Simulation summary

hexagonal wurtzite CdSe (P6₃mc) containing 4.9×10²⁰ Ga per cm³ on Cd sites, 2.78% of them, ordered neutral dopants, r2SCAN+rVV10 lattice parameters of the pristine host, spin-orbit coupling neglected by r2SCAN (remark: not checked against measurements) => shift of the valence band edge on doping (aligned at the host's cores) -0.035 eV, spectral weight kept by the valence band edge 95 %, share of the valence band edge on Ga 0.1 %, shift of the conduction band edge on doping (aligned at the host's cores) -0.118 eV, spectral weight kept by the conduction band edge 95 %, share of the conduction band edge on Ga 4.5 %
crystalline BAs (F-43m) containing 3.12 Mg_B impurities per hundred B sites (1.1×10²¹ cm⁻³), non-SOC calculation, ordered array of neutral impurities, host at its undoped r2SCAN lattice constants by TASK on r2SCAN geometries (remark: not checked against measurements) => shift of the valence band edge on doping (aligned at the host's cores) 0.243 eV, spectral weight kept by the valence band edge 83 %, share of the valence band edge on Mg 1.5 %, shift of the conduction band edge on doping (aligned at the host's cores) 0.079 eV, spectral weight kept by the conduction band edge 94 %, share of the conduction band edge on Mg 0.5 %
bulk CdTe (F-43m) in which 6.25% of the tellurium sites are occupied by iodine (impurity density 9.0×10²⁰ cm⁻³), ordered neutral dopants, r2SCAN+rVV10 lattice parameters of the pristine host, spin-orbit coupling neglected by HSE06 on r2SCAN geometries (remark: not checked against measurements) => shift of the valence band edge on doping (aligned at the host's cores) -0.106 eV, spectral weight kept by the valence band edge 95 %, share of the valence band edge on I 1.6 %, shift of the conduction band edge on doping (aligned at the host's cores) -0.144 eV, spectral weight kept by the conduction band edge 99 %, share of the conduction band edge on I 2.0 %
Ge-substituted α-Ga2O3 (R-3c) ([Ge] = 2.6×10²¹ cm⁻³, 6.25% of Ga sites), non-SOC calculation, ordered array of neutral impurities, host at its undoped r2SCAN lattice constants by r2SCAN (remark: not checked against measurements) => shift of the valence band edge on doping (aligned at the host's cores) -0.076 eV, spectral weight kept by the valence band edge 97 %, share of the valence band edge on Ge 0.1 %, shift of the conduction band edge on doping (aligned at the host's cores) -0.271 eV, spectral weight kept by the conduction band edge 97 %, share of the conduction band edge on Ge 7.0 %
bulk InSb (F-43m) in which 3.12% of the antimony sites are occupied by tellurium (impurity density 4.5×10²⁰ cm⁻³), ordered neutral dopants, r2SCAN+rVV10 lattice parameters of the pristine host, spin-orbit coupling neglected by HSE06 on r2SCAN geometries (remark: not checked against measurements) => shift of the valence band edge on doping (aligned at the host's cores) -0.060 eV, spectral weight kept by the valence band edge 99 %, share of the valence band edge on Te 1.5 %, shift of the conduction band edge on doping (aligned at the host's cores) -0.075 eV, spectral weight kept by the conduction band edge 99 %, share of the conduction band edge on Te 1.4 %
InAlP2 (P-4m2) with S on 1.56% of the P sites (3.4×10²⁰ cm⁻³), ordered alloy, periodic array of neutral dopants, at the undoped r2SCAN lattice, no spin-orbit coupling by LAK on r2SCAN geometries (remark: not checked against measurements) => shift of the valence band edge on doping (aligned at the host's cores) -0.023 eV, spectral weight kept by the valence band edge 98 %, share of the valence band edge on S 0.3 %, shift of the conduction band edge on doping (aligned at the host's cores) -0.040 eV, spectral weight kept by the conduction band edge 87 %, share of the conduction band edge on S 3.0 %
bulk InSb (F-43m) in which 1.56% of the antimony sites are occupied by selenium (impurity density 2.3×10²⁰ cm⁻³), ordered neutral dopants, r2SCAN+rVV10 lattice parameters of the pristine host, spin-orbit coupling neglected by LAK on r2SCAN geometries (remark: not checked against measurements) => shift of the valence band edge on doping (aligned at the host's cores) -0.030 eV, spectral weight kept by the valence band edge 98 %, share of the valence band edge on Se 0.4 %, shift of the conduction band edge on doping (aligned at the host's cores) -0.107 eV, spectral weight kept by the conduction band edge 90 %, share of the conduction band edge on Se 1.4 %
heavily doped Ge (Fd-3m) with Be substituting for 1.56% of the host atoms (6.8×10²⁰ cm⁻³), periodically repeated neutral dopants, lattice constants fixed at the undoped r2SCAN values, no SOC, L-point conduction band edge by r2SCAN (remark: not checked against measurements) => shift of the valence band edge on doping (aligned at the host's cores) 0.132 eV, spectral weight kept by the valence band edge 97 %, share of the valence band edge on Be 1.7 %, shift of the conduction band edge on doping (aligned at the host's cores) 0.093 eV, spectral weight kept by the conduction band edge 96 %, share of the conduction band edge on Be 0.6 %
P-doped GaN (P63mc, 1.39% of N sites substituted, 6.1×10²⁰ cm⁻³), non-SOC calculation, ordered array of neutral impurities, host at its undoped r2SCAN lattice constants by r2SCAN (remark: not checked against measurements) => shift of the valence band edge on doping (aligned at the host's cores) 0.048 eV, spectral weight kept by the valence band edge 95 %, share of the valence band edge on P 8.6 %, shift of the conduction band edge on doping (aligned at the host's cores) 0.044 eV, spectral weight kept by the conduction band edge 98 %, share of the conduction band edge on P 0.5 %
heavily doped Ge (Fd-3m) with Mg substituting for 1.56% of the host atoms (6.8×10²⁰ cm⁻³), periodically repeated neutral dopants, lattice constants fixed at the undoped r2SCAN values, no SOC, L-point conduction band edge by HSE06 on r2SCAN geometries (remark: not checked against measurements) => shift of the valence band edge on doping (aligned at the host's cores) 0.256 eV, spectral weight kept by the valence band edge 84 %, share of the valence band edge on Mg 1.5 %, shift of the conduction band edge on doping (aligned at the host's cores) 0.071 eV, spectral weight kept by the conduction band edge 91 %, share of the conduction band edge on Mg 0.1 %